Within DD-r²SCAN, Hg on Ge's site in rutile GeO2 [P42/mnm] (net spin 2 μB at charge 0 and 1 μB at charge -1) is found to have a configuration-coordinate difference ΔQ between the q = 0 and q = -1 equilibrium geometries of 1.06 amu^½ Å and a maximum atomic displacement between charge states 0 and -1 of 0.10 Å.